Computed values

When trigonal HgPbSSe [P3m1] is calculated with AM05, the hole effective mass m_h* harmonically averaged over directions is 0.731 m_0.
We ran r2SCAN meta-GGA on orthorhombic ordered W₀.₅Mo₀.₅O₃ [Amm2] (under 6 GPa pressure) (remark: doubtful) and found that its hole effective mass m_h* harmonically averaged over directions is 1.558 m_0.
We ran DFT (PBE) on rhombohedral strontium nitride fluoride [R3̄m] (remark: doubtful) and found that its hole effective mass m_h* harmonically averaged over directions is 2.842 m_0.
When O3-type NaCrS2 [R-3m] is calculated with DFT (PBEsol), the hole effective mass m_h* harmonically averaged over directions is 2.048 m_0 and the largest local magnetic moment (spin contribution) is 2.890 μ_B. Measurements on it find an ordered moment of 2.48 μB (for Cr, powder neutron diffraction).
We ran DFT-LDA on ZnSn3O4 [P4mm] (at 0.5 GPa) and found that its hole effective mass m_h* harmonically averaged over directions is 0.908 m_0.
When Ba2BiTaO6 [R-3] (-3% biaxial strain in the (0001) plane) is calculated with DFT (PBE), the hole effective mass m_h* harmonically averaged over directions is 0.399 m_0 and the average in-plane stress (σ_xx + σ_yy)/2 (tensile > 0) is -6.195 GPa.
When a free-standing 2D crystal of ordered GaTe₀.₂₅Se₀.₅S₀.₂₅ is calculated with r2SCAN meta-GGA, the hole effective mass m_h* harmonically averaged over directions is 0.227 m_0.
When ScB3N4 [Cm] is calculated with r2SCAN meta-GGA (remark: doubtful), the hole effective mass m_h* harmonically averaged over directions is 1.624 m_0.
We ran DFT-LDA on GaAlPAs [P3m1] and found that its hole effective mass m_h* harmonically averaged over directions is 0.207 m_0.
When trigonal ordered Ge₀.₂₅Si₀.₇₅C [P3m1] (under uniaxial strain of +1.5% in the [0001] direction) is calculated with DFT (PBEsol), the hole effective mass m_h* harmonically averaged over directions is 0.567 m_0, the energy difference ΔE with respect to the unstrained lattice is 3.657 meV/atom and the uniaxial stress σ (positive in tension) is 7.441 GPa.
When rhombohedral GaScAl₂O₆ [R3] (under biaxial strain of -1.5% in the (0001) plane) is calculated with AM05, the hole effective mass m_h* harmonically averaged over directions is 1.605 m_0.
We ran DFT-LDA on monoclinic Sc₂YAlN₄ [Cm] and found that its hole effective mass m_h* harmonically averaged over directions is 0.471 m_0.
When monoclinic Sn₂OF₂ [C2/m] ([001] axis strained by -2.25%, remaining dimensions unchanged) is calculated with rev-vdW-DF2 (remark: doubtful: the k-points may have missed a band edge, or a crossing of bands), the hole effective mass m_h* harmonically averaged over directions is 0.953 m_0.
When tetragonal Mg₂ZrSnO₆ [P4/mmm] is calculated with DFT (PBEsol) (remark: doubtful), the hole effective mass m_h* harmonically averaged over directions is 1.444 m_0.
When tetragonal tungsten trioxide [P4/nmm] (sheared by +3% between the [001] and [110] axes) is calculated with GLLB-SC (remark: doubtful), the hole effective mass m_h* harmonically averaged over directions is 1.723 m_0.
When trigonal ordered In₀.₂₅Ga₀.₅Al₀.₂₅Se [P3m1] is calculated with PBE+D4, the hole effective mass m_h* harmonically averaged over directions is 0.276 m_0.
We ran DFT (PBEsol) on a sheet of Mo2SSe3 and found that its hole effective mass m_h* harmonically averaged over directions is 0.638 m_0.
We ran DFT-LDA on tetragonal Hf₂ZrGeS₈ [P4̄2m] (under 5 GPa pressure) (remark: doubtful) and found that its hole effective mass m_h* harmonically averaged over directions is 0.893 m_0.
We ran DFT (PBE) on rhombohedral ordered ZnGa₁.₅Al₀.₅O₄ [R3̄m] (under biaxial strain of +1.5% in the (0001) plane) (remark: doubtful) and found that its hole effective mass m_h* harmonically averaged over directions is 1.430 m_0.
When 15R-silicon carbide [R3m] ([0001] axis strained by +1%, remaining dimensions unchanged) is calculated with GFN1-xTB (tight binding), the hole effective mass m_h* harmonically averaged over directions is 0.994 m_0, the energy difference ΔE with respect to the unstrained lattice is 1.583 meV/atom and the uniaxial stress σ (positive in tension) is 4.435 GPa. Experiment gives SiC (6H, P63mc) a hole mass of 1 m_e (p-type, Hall measurements).
When orthorhombic InAl₂N₃ [Cmc2₁] (under uniaxial strain of +1.5% in the [001] direction) is calculated with r2SCAN meta-GGA (remark: doubtful), the hole effective mass m_h* harmonically averaged over directions is 0.746 m_0.
When wurtzite cadmium telluride is calculated with PBE+SOC, the hole effective mass m_h* harmonically averaged over directions is 0.111 m_0. Experiment gives CdTe (zincblende, F-43m) a hole mass of 0.75 m_e (300 K).
When orthorhombic Ca₂OF₂ [Cmmm] (under 4.5 GPa pressure) is calculated with PBE+D3 (remark: doubtful), the hole effective mass m_h* harmonically averaged over directions is 2.578 m_0.
When LiCAF (LiCAF) (under biaxial strain of +1% in the (0001) plane) is calculated with DFT (PBE) (remark: doubtful), the hole effective mass m_h* harmonically averaged over directions is 8.117 m_0.